Simulation summary

When the (001) tetragonal Li4PH surface in #88 (d_slab = 12.1 Å) is calculated with MS2, the electron affinity χ is 1.81 eV.
We ran PBEsol on a neutral Si-on-Pt antisite defect in orthorhombic ThPt2Si2 in #71 ((100)-oriented, in-plane biaxial strain of -1.2%, supercell size 25 atoms) and found that its density of states N(E) averaged over approximately EF ± 0.4 eV is 0.428 states/eV per atom.
When Sn substituting for In in InAlO3 in R32 (1 in 8) is calculated with SevenNet-0 (machine-learned potential), the ΔE_sub is 0.43 eV.
We ran MACE-MPA-0 (machine-learned potential) on hexagonal DyLaRu6BC3 in #187 and found that its ΔHf is -0.15 eV/atom.